Computed values

Calculations on Ir substituting for Ti (IrTi) in rutile titanium(IV) oxide (charge +3, spin 1, about D2h symmetry, nucleus: Ti with 6 O at 1.91 to 2.09 Å, 3.65 Å from the atom with the most spin, mean of 4 alike) with hybrid DFT (HSE06) (remark: not checked against measurements; the ground state is unsure) yield a ⁴⁷Ti quadrupolar coupling constant of -23.4 MHz and an electric field gradient asymmetry parameter of 0.89.

Calculations on Pd substituting for Ti (PdTi) in antiferrodistortive strontium titanium trioxide (charge -2, spin 1, about Ci symmetry, nucleus: Ti with 6 O at 1.80 to 2.02 Å, 3.9 Å from the atom with the most spin, mean of 4 alike) with r²SCAN on HSE06 geometries (remark: not checked against measurements; some of the distortion may be the host's own) yield a ⁴⁷Ti quadrupolar coupling constant of -27.5 MHz.

Calculations on Ti substituting for Al complexed with O substituting for N (TiAl–ON) in wurtzite aluminium nitride [P63mc] (charge -1, spin 3/2, about C1 symmetry, nucleus: Ti with 3 N at 2.06 to 2.21 Å and 1 O at 2.16 Å, part of the defect and with the most spin) with r²SCAN on HSE06 geometries (remark: not checked against measurements) yield a ⁴⁷Ti quadrupolar coupling constant of -26.3 MHz.

Calculations on Ti substituting for Mg complexed with Sc substituting for Mg (TiMg–ScMg) in magnesium monoxide (MgO) [Fm-3m] (charge 0, spin 3/2, about C2v symmetry, nucleus: Ti with 6 O at 2.17 to 2.23 Å, part of the defect and with the most spin) with hybrid DFT (HSE06) (remark: not checked against measurements; the sign means little, as η is near 1) yield a ⁴⁷Ti quadrupolar coupling constant of -18.2 MHz and an electric field gradient asymmetry parameter of 0.95.

Calculations on Ti on Zr's site next to interstitial O in monoclinic ZrO2 [P21/c] (charge -1, spin 1/2, about C1 symmetry, nucleus: Ti with 7 O at 1.84 to 2.61 Å, part of the defect, 3.64 Å from the atom with the most spin) with hybrid DFT (HSE06) (remark: not checked against measurements; this charge is never the stable one; the sign means little, as η is near 1) yield a ⁴⁷Ti quadrupolar coupling constant of -26.1 MHz and an electric field gradient asymmetry parameter of 0.96.

With hybrid DFT (HSE06), we obtain for F at an interstitial site complexed with Ti substituting for Si (F_i–Ti_Si) in 4H-carborundum (4H polytype, charge 0, spin 1/2, on the quasi-cubic site of Si, about Cs symmetry, nucleus: Ti with 1 F at 1.87 Å, 4 C at 1.99 to 2.20 Å and 3 Si at 2.53 to 2.58 Å, part of the defect and with the most spin) (remark: not checked against measurements; this charge is never the stable one) a ⁴⁷Ti quadrupolar coupling constant of -23.2 MHz and an electric field gradient asymmetry parameter of 0.65.

Calculations on Y substituting for Hf complexed with Ti substituting for Hf (YHf–TiHf) in hafnium(IV) oxide (HfO2) [Pca21] (charge 0, spin 1/2, about C1 symmetry, nucleus: Ti with 7 O at 1.88 to 2.29 Å, part of the defect, 2.15 Å from the atom with the most spin) with DD-PBE0 on HSE06 geometries (remark: not checked against measurements; a lower, rearranged state exists; the electron may be partly the host's own; the sign means little, as η is near 1) yield a ⁴⁷Ti quadrupolar coupling constant of 32.5 MHz.